Computed values

trigonal Ni2O6Si (P-31m, #162); r2SCAN+U+rVV10; calculated bandgap: 0.23 eV
In4Bi3 (I-43d); r2SCAN+rVV10; min. plasma freq. over all directions: 4.48 eV; largest principal value of the plasma frequency tensor: 4.48 eV; ωp,a: 4.48 eV; b-axis plasma frequency: 4.48 eV; ħω_p,c: 4.48 eV; RMS Fermi velocity vF,rms: 6.60 10⁵ m/s